Simulation summary

compound; symmetry; functional; result
LuTeI; Cmcm; r2SCAN; r2SCAN-calculated ε_inf 5.55
BaPd2Al2; I4/mmm; r2SCAN; average volume per atom 21.9 A^3/atom